Simulation summary

symmetric Σ17 (530)[001] tilt boundary in bcc Mo with Cl atoms at the interface, substituting for Mo, 3.46 solute atoms per nm² by DFT-r2SCAN (remark: the solute changed the boundary's structure) => smallest distance between an chlorine atom and any molybdenum atom 2.44 Å, Bader charge q_B of the Cl impurity -0.82 e, expansion normal to the boundary relative to the clean boundary 0.10 Å